DFT results

Compound	Case	Functional	Remark	Result
hydroxylated α-Al2O3(1-102) surface with 4.1 terminal and 4.1 bridging OH groups per nm²	surface Al atom (bonded to 6 O; 1.7 Å below the adsorbate-free surface's top heavy atom) beside reacted HCl (split into Cl (on Al) and H (on O)), coverage 0.82 per nm²	HSE06 ΔSCF on r2SCAN+rVV10 geometries	its lab check passed, but had no case like this; other products may be lower	Al 2p3/2 chemical shift referenced to the substrate's own Al 2p3/2 line 0.27 eV
clean AlN(10-10)	surface Al atom (bonded to 3 N, and to C of the adsorbate; level with the adsorbate-free surface's top heavy atom) beside reacted AlEt3 (split into C4H10Al (on Al and N) and C2H5 (on Al)), coverage 1.08 per nm²	r2SCAN ΔSCF on r2SCAN+rVV10 geometries	its lab check passed, but had no case like this; other products may be lower	Al 2p3/2 chemical shift referenced to the substrate's own Al 2p3/2 line 0.89 eV; initial-state component of the Al 2p3/2 binding energy shift with respect to the substrate line 0.81 eV; Al 2p3/2 final-state shift vs. the substrate line 0.08 eV